Computed values

Within r2SCAN, the Σ5 (310)[001] symmetric tilt coincidence-site-lattice boundary in CsCl-type RhAl with Ag occupying the Al site (solute swapped for an Al atom 1.3 Å from the plane of the boundary, one per 0.84 nm² of boundary area) (remark: not checked against measurements) is found to have an E<sub>seg</sub> vs. substitutional solute in bulk RhAl (E<sub>seg</sub> < 0: segregation favored) of -0.58 eV.